ordered TlAuSe1.5S0.5 [Amm2] / r2SCAN / electronic DOS in a window of about ±0.2 eV centered on the Fermi energy: 0.051 states/eV per atom
hcp Cd [P63/mmc] / BLYP (remark: doubtful) / electronic DOS in a window of about ±0.2 eV centered on the Fermi energy: 0.363 states/eV per atom / average electron speed at the Fermi level: 11.12 10⁵ m/s
Ce2Ru2Zn [Immm] / r2SCAN+rVV10 / electronic DOS in a window of about ±0.2 eV centered on the Fermi energy: 1.205 states/eV per atom
ordered Ba2As0.5P0.5 [P4/mmm] / GAM / electronic DOS in a window of about ±0.2 eV centered on the Fermi energy: 0.586 states/eV per atom
TiHfSSe3 [P3m1] / LDA / electronic DOS in a window of about ±0.2 eV centered on the Fermi energy: 0.177 states/eV per atom
HfNbMo6 [P4/mmm] / OFR2 / electronic DOS in a window of about ±0.2 eV centered on the Fermi energy: 0.613 states/eV per atom
SrMg2Sn2 [I4/mmm], uniaxial [110] strain of -1.2% / HSE06 / electronic DOS in a window of about ±0.2 eV centered on the Fermi energy: 0.248 states/eV per atom / energy difference ΔE with respect to the unstrained lattice: 0.635 meV atom⁻¹ / uniaxial stress σ (positive in tension): -0.589 GPa
Ta6AlSn [Pm-3] / BEEF-vdW / electronic DOS in a window of about ±0.2 eV centered on the Fermi energy: 1.347 states/eV per atom
Ti2TaMo3 [Cmmm], +2% uniaxial strain along [100], other dimensions held / LDA / electronic DOS in a window of about ±0.2 eV centered on the Fermi energy: 1.380 states/eV per atom / energy difference ΔE with respect to the unstrained lattice: 4.815 meV atom⁻¹ / uniaxial stress σ (positive in tension): 5.174 GPa
B2 MgTl [Pm-3m] / r2SCAN / electronic DOS in a window of about ±0.2 eV centered on the Fermi energy: 0.346 states/eV per atom / average electron speed at the Fermi level: 14.56 10⁵ m/s
AlYGaSn [Pmmm] / WC (remark: doubtful) / electronic DOS in a window of about ±0.2 eV centered on the Fermi energy: 0.322 states/eV per atom
TiCu3 [Pm-3m] / r2SCAN / electronic DOS in a window of about ±0.2 eV centered on the Fermi energy: 1.199 states/eV per atom / average electron speed at the Fermi level: 2.742 10⁵ m/s / DOS spin polarization near EF: 41.90 % / largest local spin magnetic moment μ_spin: 0.967 μ_B
LaScPS [R3m], keeping the LaYPS lattice / SCAN / electronic DOS in a window of about ±0.2 eV centered on the Fermi energy: 0.407 states/eV per atom / average electron speed at the Fermi level: 5.590 10⁵ m/s
HgCd2SSe2 [P3m1] / LDA / electronic DOS in a window of about ±0.2 eV centered on the Fermi energy: 0.388 states/eV per atom
Cu2In [Cmcm], pressurized to 4 GPa / PBEsol / electronic DOS in a window of about ±0.2 eV centered on the Fermi energy: 0.276 states/eV per atom
CoSnSb [F-43m] / r2SCAN / electronic DOS in a window of about ±0.2 eV centered on the Fermi energy: 0.480 states/eV per atom / average electron speed at the Fermi level: 4.749 10⁵ m/s
ScRhNiIn [F-43m] / HSE06 / electronic DOS in a window of about ±0.2 eV centered on the Fermi energy: 0.585 states/eV per atom / average electron speed at the Fermi level: 5.258 10⁵ m/s / elastic modulus C11: 108.8 GPa / elastic modulus C12: 161.1 GPa / elastic modulus C44: 74.35 GPa
Mo3Ag [Immm] / optB88-vdW / electronic DOS in a window of about ±0.2 eV centered on the Fermi energy: 0.834 states/eV per atom / average electron speed at the Fermi level: 3.976 10⁵ m/s
MgAg2Cu [I4/mmm], -1.2% biaxial strain in the (110) plane / vdW-DF3-opt1 / electronic DOS in a window of about ±0.2 eV centered on the Fermi energy: 0.292 states/eV per atom / average electron speed at the Fermi level: 12.15 10⁵ m/s / energy difference ΔE with respect to the unstrained lattice: 2.352 meV atom⁻¹ / average in-plane stress (tensile positive): -1.741 GPa
MnIn [P4/mmm] / LDA / electronic DOS in a window of about ±0.2 eV centered on the Fermi energy: 0.572 states/eV per atom / average electron speed at the Fermi level: 4.352 10⁵ m/s / DOS spin polarization near EF: -32.81 % / largest local spin magnetic moment μ_spin: 2.510 μ_B
AgGeBi [P3m1] / HSE03+SOC / electronic DOS in a window of about ±0.2 eV centered on the Fermi energy: 0.343 states/eV per atom / average electron speed at the Fermi level: 8.527 10⁵ m/s
dititanium carbide [P-3m1] / optB88-vdW / electronic DOS in a window of about ±0.2 eV centered on the Fermi energy: 0.787 states/eV per atom
AuCoPd2As2 [P-4m2] / r2SCAN / electronic DOS in a window of about ±0.2 eV centered on the Fermi energy: 0.442 states/eV per atom / DOS spin polarization near EF: 28.25 % / largest local spin magnetic moment μ_spin: 1.682 μ_B
Nb2SnSe6 [P-3m1] / rev-vdW-DF2 / electronic DOS in a window of about ±0.2 eV centered on the Fermi energy: 0.529 states/eV per atom / Voigt–Reuss–Hill shear modulus: 24.22 GPa / Hill-averaged Young's modulus: 59.98 GPa / elastic modulus C11: 120.0 GPa / elastic modulus C12: 28.59 GPa / elastic modulus C13: 13.57 GPa
Rb2RuClBr5 [I4mm] / PBEsol / electronic DOS in a window of about ±0.2 eV centered on the Fermi energy: 0.610 states/eV per atom / DOS spin polarization near EF: -99.71 % / Voigt–Reuss–Hill shear modulus: 6.68 GPa / Hill-averaged Young's modulus: 17.30 GPa / elastic modulus C11: 24.46 GPa / elastic modulus C12: 6.84 GPa
LaRh2Li4 [I4/mmm] / r2SCAN / electronic DOS in a window of about ±0.2 eV centered on the Fermi energy: 0.796 states/eV per atom
zirconium monosulfide [P4/nmm], +2% (001) biaxial strain / r2SCAN / electronic DOS in a window of about ±0.2 eV centered on the Fermi energy: 0.663 states/eV per atom / average in-plane stress (tensile positive): 5.745 GPa
LuZr4 [I4/m], keeping the ScZr4 lattice / HSE06 / electronic DOS in a window of about ±0.2 eV centered on the Fermi energy: 1.145 states/eV per atom
ordered Sn0.25Si0.25Ge0.5 [Fmm2], +4.5% (010) biaxial strain / SOGGA / electronic DOS in a window of about ±0.2 eV centered on the Fermi energy: 0.111 states/eV per atom / energy difference ΔE with respect to the unstrained lattice: 28.74 meV atom⁻¹ / average in-plane stress (tensile positive): 3.766 GPa
Sn2Si2CGe3 [Amm2] / HSE06 / electronic DOS in a window of about ±0.2 eV centered on the Fermi energy: 0.068 states/eV per atom / Voigt–Reuss–Hill shear modulus: 44.79 GPa / Hill-averaged Young's modulus: 112.8 GPa / νH: 0.260 / empirically estimated Vickers hardness: 6.764 GPa / polycrystalline P-wave velocity: 5.221 km s⁻¹
Sr2AuAl7 [P-4m2] / HSE06 / electronic DOS in a window of about ±0.2 eV centered on the Fermi energy: 0.190 states/eV per atom
TiNb2GaC3 [R3m] / optB86b-vdW / electronic DOS in a window of about ±0.2 eV centered on the Fermi energy: 0.646 states/eV per atom